r2SCAN with HSE06 band edges run on Ga2Na2GeO6 in C2/m, no. 12, fluorine dopant on an oxygen site, site 8j at 0.22 0.16 0.69, in the growth that favours it most (remark: further charges may be stable) finished: formation energy with Fermi level in mid gap = 0.32 eV
r2SCAN+rVV10 with HSE06 band edges run on diantimony trisulfide in C2/m, no. 12, native antimony interstitial (remark: further charges may be stable) finished: transition level above valence band (+3/+1) = 1.01 eV, transition level below conduction band (+3/+1) = 0.76 eV
HSE06 run on ZrSiO4 in I41/amd, vacancy of O next to a vacancy of Si (remark: the host may rearrange around v_O–v_Si(+1); v_O–v_Si can rearrange into a lower defect) finished: net spin moment (charge +1) = 1 μB
r2SCAN run on half-Heusler titanium cobalt antimonide(100) in F-43m, no. 216, terminated by TiSb over Co and, on the other side, terminated by Co over TiSb finished: mean surface energy = 2.25 J/m², mean tensile surface stress averaged over directions = 1.5 N/m
r2SCAN run on B1 tantalum(IV) carbide, isolated Fe solute atom (remark: it replaces Ta; with a chemical potential of -1.38 eV for the replaced atom) finished: heat of solution from its element = 1.32 eV
r2SCAN with HSE06 band edges run on gamma-trisilicon tetranitride in Fd-3m, no. 227, aluminum dopant on a silicon site, site 8a at 0.12 0.12 0.12, in the growth that favours it most finished: formation energy with Fermi level in mid gap = 0.98 eV
r2SCAN run on GaFe14Ge(110) in Cmmm, no. 65, terminated by Fe3Ge over 4 Fe finished: work function = 4.21 eV
r2SCAN with HSE06 band edges run on Dy2O3 in Ia-3, P on Dy's site, site 24d at 0.28 0 0.25 (remark: further charges may be stable; 4f levels left out) finished: transition level above valence band (+2/0) = 3.68 eV, transition level below conduction band (+2/0) = 1.80 eV
r2SCAN with HSE06 band edges run on Zr7Cu4S16 in R3m, no. 160, fluorine dopant on a sulfur site, site 9b at 0.17 0.83 0.26 finished: transition level above valence band (+1/0) = 1.08 eV, transition level below conduction band (+1/0) = 0.01 eV
r2SCAN with HSE06 band edges run on SnS2 in Fd-3m, N on S's site finished: zero phonon line (hole capture at charge -1) = 1.35 eV, relaxation energy (hole capture at charge -1) = 0.58 eV, mean phonon energy (hole capture at charge -1) = 25 meV, lower bound on the Huang Rhys factor (hole capture at charge -1) = 22.6, classical barrier to nonradiative capture (hole capture at charge -1) = 0.26 eV, emission peak if radiative (hole capture at charge -1) = 0.77 eV
HSE06 run on ScBa2O3F(100) in I4mm, no. 107, terminated by ScBa2O3F over ScBa2O3F, from the bulk band edges finished: ionization potential = 4.72 eV
r2SCAN with HSE06 band edges run on Cu2BaSe2 in Pnma, no. 62, lanthanum dopant on a barium site, in the growth that favours it most (remark: further charges may be stable) finished: formation energy with Fermi level in mid gap = 1.22 eV
r2SCAN+U run on Sr3V1.5Mn0.5O7 in I4/mmm, no. 139, random mixed crystal finished: mean nearest neighbour distances (V–O) = 1.92 Å, mean nearest neighbour distances (Mn–O) = 1.98 Å
r2SCAN+rVV10 with HSE06 band edges run on tin(II) oxide in Pmn21, no. 31, native tin interstitial, in the growth that favours it most (remark: further charges may be stable) finished: formation energy with Fermi level at valence band top (charge +3) = 0.47 eV, formation energy with Fermi level at valence band top (charge +2) = 0.13 eV, formation energy with Fermi level at valence band top (charge +1) = 1.20 eV
r2SCAN+U run on V0.25In1.75O3 in R-3c, no. 167, random mixed crystal finished: mixing energy = 18.5 meV/atom, interaction parameter = 0.423 eV per shared site, density = 7.00 g/cm³, volume above Vegard's law = 0.1 %
DD-RSH-CAM run on Be2GeSiP4 in I-4, no. 82, lithium dopant on a beryllium site, site 2c at 0 0.5 0.25 finished: transition level above valence band (0/-1) = 0.06 eV, transition level below conduction band (0/-1) = 1.61 eV
r2SCAN+rVV10 with HSE06 band edges run on Ca8AsP3I4 in R-3m, no. 166, carbon dopant on an arsenic site, in the growth that favours it most finished: formation energy with Fermi level at valence band top (charge +1) = 1.21 eV, formation energy with Fermi level at valence band top (charge 0) = 1.58 eV, formation energy with Fermi level at valence band top (charge -1) = 2.70 eV
r2SCAN run on Ru2Y5 in C2/c, no. 15, neutral ruthenium-site vacancy, Ru-rich finished: unrelaxed formation energy = 1.70 eV, change of net moment = 0.0 μB
r2SCAN with HSE06 band edges run on cassiterite (tin(IV) oxide), silver dopant on a tin site finished: unpaired electrons (charge +1) = 0.00, unpaired electrons (charge 0) = 1, unpaired electrons (charge -1) = 2
r2SCAN run on Ti2Ca3O7 in Cmc21, no. 36, neutral calcium-site vacancy, site 8b at 0.19 0.24 0.08, Ca-rich finished: formation energy = 9.35 eV
r2SCAN+rVV10 run on U2Cs5S4ICl8 in Immm, no. 71, neutral sulfur-site vacancy, S-rich finished: formation energy = 0.51 eV
r2SCAN+rVV10 with HSE06 band edges run on GaCdSbS in R3m, no. 160, carbon dopant on an antimony site, in the growth that favours it most finished: formation energy with Fermi level at valence band top (charge 0) = 2.47 eV, formation energy with Fermi level at valence band top (charge -1) = 2.50 eV
HSE06 run on Na2Al2Si3O10·2H2O in Fdd2, (010) surface, ending in H over AlO, from the bulk band edges finished: ionization potential = 8.56 eV
r2SCAN run on Ga12NiLa2(102) in P4/nbm, no. 125, terminated by Ga over 2 Ga, Ga, 2 Ga, Ga, La2Ni and 2 Ga finished: outer atoms move out from slab middle (Ga) = -1.48 Å
HSE06 run on elpasolite ScNaCs2F6 in Fm-3m, no. 225, oxygen dopant on a fluorine site finished: transition level above valence band (+2/+1) = 0.09 eV, transition level below conduction band (+2/+1) = 9.35 eV, transition level above valence band (+1/0) = 1.83 eV, transition level below conduction band (+1/0) = 7.61 eV, transition level above valence band (0/-1) = 4.71 eV, transition level below conduction band (0/-1) = 4.74 eV
r2SCAN run on Al4C2.625Si0.375 in R-3m, no. 166, random mixed crystal (remark: The cell didn't keep the structure that is given, since its atoms lie 0.31 Å (rms) from their sites, so its values are those of a distorted form) finished: mixing energy = 112.5 meV/atom, interaction parameter = 2.401 eV per shared site, density = 2.85 g/cm³, volume above Vegard's law = 0.2 %
HSE06 run on alpha-quartz SiO2 in P3221, As on Si's site next to a vacancy of Si (remark: As_Si–v_Si(-1) has rearranged away from the named sites; the host may rearrange around As_Si–v_Si(-1)) finished: binding energy (positive if they attract) (Fermi level at mid-gap) = 2.92 eV
r2SCAN with HSE06 band edges run on Sc4Ba3O9 in R-3m, no. 166, native scandium interstitial (remark: further charges may be stable) finished: unpaired electrons (charge +3) = 0.00, unpaired electrons (charge +2) = 1, unpaired electrons (charge -1) = 0.00
r2SCAN+rVV10 with HSE06 band edges run on zincblende mercury(II) sulfide, indium dopant on a mercury site, in the growth that favours it most (remark: Its formation energy is below zero at every Fermi level, so either the crystal takes up this defect in bulk, or a competing phase that would limit it isn't listed) finished: formation energy with Fermi level at valence band top (charge +1) = -0.75 eV, formation energy with Fermi level at valence band top (charge 0) = -0.36 eV
r2SCAN with HSE06 band edges run on dicopper sulfide in P43212, no. 96, oxygen dopant on a sulfur site, in the growth that favours it most finished: formation energy with Fermi level at valence band top (charge 0) = 1.13 eV, formation energy with Fermi level at valence band top (charge -1) = 3.21 eV, formation energy with Fermi level at valence band top (charge -2) = 4.34 eV
r2SCAN+rVV10 with HSE06 band edges run on CuPt-ordered In2AsP, arsenic-site vacancy, in the growth that favours it most finished: formation energy with Fermi level at valence band top (charge +3) = 1.76 eV, formation energy with Fermi level at valence band top (charge +2) = 2.03 eV, formation energy with Fermi level at valence band top (charge +1) = 1.48 eV, formation energy with Fermi level at valence band top (charge 0) = 2.06 eV, formation energy with Fermi level at valence band top (charge -1) = 2.68 eV, formation energy with Fermi level at valence band top (charge -2) = 4.05 eV
r2SCAN+rVV10 with HSE06 band edges run on palladium(II) iodate in Pbca, no. 61, native oxygen interstitial, in equilibrium with the phases into which the crystal would decompose finished: formation energy with Fermi level in mid gap = 1.79 eV